Simulation summary

* α-cristobalite SiO2(101) with 4.9 single silanols per nm², band of the O-H stretch of weakly hydrogen-bonded OH bonded to Si (the 2nd highest in wavenumber of 3 such; 2 modes per cell) at the reacting site after the step O-H* + HfCp2Cl2 → O-Hf(C5H5)2Cl* + HCl, 1.6 nm² cell: PBEsol (remark: such values missed their lab check in r2SCAN+rVV10; the product may have lower forms) intensity-weighted average harmonic wavenumber 3572 cm⁻¹
* GaN (gallium nitride), B_Ga-Be_Ga, charge 0, Cs symmetry, local vibrational mode: the 9th highest of 11, in a phonon gap: r2SCAN (remark: its lab check passed, but had no case like this) harmonic wavenumber 441 cm⁻¹, harmonic wavenumber ν̃ after ¹¹B → ¹⁰B isotope substitution of the defect boron atom 444 cm⁻¹
* Ir(111) surface with a (2×2) overlayer of O in fcc hollows at 0.25 ML coverage, band of the skeletal bend at C bonded to three C and Pt (the higher in wavenumber of 2 such; 2 modes per cell) at the reacting site after the step Pt(MeCp)Me3 → C9H15Pt* + H* (Pt(MeCp)Me3 dissociates at a C-H bond of the ring's methyl), 1.0 nm² cell: PBEsol (remark: such values missed their lab check in r2SCAN+rVV10; the product may have lower forms) intensity-weighted average harmonic wavenumber 630 cm⁻¹
* H-terminated Si(100)-(2×1) (one H per dimer atom), band of the O-C stretch of CH3 bonded to O (mixed with the rock of CH3 bonded to O; one mode per cell) at the reacting site after the step Si-H* + Hf(MeCp)2Me(OMe) → Si-Hf(MeCp)2(OMe)* + CH4, 1.2 nm² cell: r²SCAN+rVV10 (remark: the product may have lower forms) harmonic wavenumber 1166 cm⁻¹
* amorphous InGaZnO4 with 6.9 OH per nm², band of the bend of OH bonded to Ga (one mode per cell) at the reacting site after the step O-H* + Si(OEt)4 → O-Si(OEt)3* + EtOH, 1.2 nm² cell: r²SCAN+rVV10 (remark: such values missed their lab check in r2SCAN+rVV10; one small patch, and a learned potential made the glass; the product may have lower forms) harmonic wavenumber 985 cm⁻¹, ν̃_harm with H replaced by ²H 714 cm⁻¹
* NH2/NH-terminated β-Si3N4(0001) (6.0 NH2 nm⁻², 6.0 NH nm⁻²), band of the antisymmetric N-H stretch of weakly hydrogen-bonded NH2 bonded to Si (one mode per cell) at the reacting site after the step N-H* + Hf(NMe2)4 → N-Hf(NMe2)3* + HNMe2, 1.5 nm² cell: r²SCAN+rVV10 (remark: such values missed their lab check in r2SCAN+rVV10; the product may have lower forms) harmonic wavenumber 3598 cm⁻¹, ν̃_harm with H replaced by ²H 2652 cm⁻¹
* bare α-Al2O3(0001), band of the symmetric N-C stretch of CH3 bonded to N (the lower in wavenumber of 2 such; one mode per cell) at the reacting site after the step SiMe2(NMe2)2 → SiMe2(NMe2)* + NMe2*, 1.4 nm² cell: PBEsol (remark: such values missed their lab check in r2SCAN+rVV10; other bonds also changed, which the equation doesn't show; the product may have lower forms) harmonic wavenumber 909 cm⁻¹
* 4H-SiC, C_Si-O_C, 4H polytype, charge +1, Cs symmetry, local vibrational mode: the 3rd highest of 3, mostly of atoms other than the defect's C and O, in a phonon gap: r2SCAN (remark: its lab check passed, but had no case like this) harmonic wavenumber 702 cm⁻¹
* hydroxylated (-111) surface of monoclinic HfO2 with 2.3 terminal OH/nm² and 2.3 bridging OH/nm², band of the O-H stretch of hydrogen-bonded OH bonded to two Hf (one mode per cell) at the reacting site before the step O-H* + O-Hf(OH)3* → (O)2Hf(OH)2* + H2O (earlier: HfCl4 binds at O-H and loses Cl as HCl, then H2O replaces the grafted group's Cl with OH, releasing HCl (three times)), 1.3 nm² cell: rev-vdW-DF2 (remark: such values missed their lab check in r2SCAN+rVV10) harmonic wavenumber 2882 cm⁻¹
* clean (0001) surface of ruthenium, band of the scissor of CH2 bonded to C and three Ru (2 modes per cell) at the reacting site after the step ZnEt* → Zn* + Et* (earlier: ZnEt2 dissociates at its bond to Et), 1.0 nm² cell: rev-vdW-DF2 (remark: such values missed their lab check in r2SCAN+rVV10; the product may have lower forms) intensity-weighted average harmonic wavenumber 1152 cm⁻¹
* clean (110) surface of molybdenum, loss peak (mostly the antisymmetric deformation of CH3 bonded to N) in the infrared difference spectrum (after less before, reacting groups only, field normal to the surface, 20 cm-1 line width) of the step NMe2* → MeN=CH2* + H* (earlier: NMe2 is adsorbed alone), 1.1 nm² cell: r²SCAN+rVV10 (remark: such values missed their lab check in r2SCAN+rVV10; the product may have lower forms) harmonic wavenumber 1478 cm⁻¹